When Na3CePu2S6 (space group C2/m) is calculated with r2SCAN meta-GGA, the nearest neighbours (Pu–S) is 2.81 Å, the nearest neighbours (Ce–S) is 2.85 Å and the nearest neighbours (Na–S) is 2.93 Å.
We ran r2SCAN+U shifted to the HSE06 gap on FeCuRaF7 (space group C2) and found that its refractive index at 589 nm (along b) is 1.56, its refractive index at 589 nm (at 16° from c) is 1.56 and its refractive index at 589 nm (at 12° from a) is 1.58.
We ran r2SCAN meta-GGA on KH3FPO4 (space group P21/c) and found that its nearest neighbours (H–O) is 1.01 Å, its nearest neighbours (H–F) is 1.02 Å, its nearest neighbours (P–O) is 1.51 Å and its nearest neighbours (K–F) is 2.63 Å.
When AuTi3O (space group Pm-3m) is calculated with r2SCAN meta-GGA, the volume is 13.9 Å³ per atom.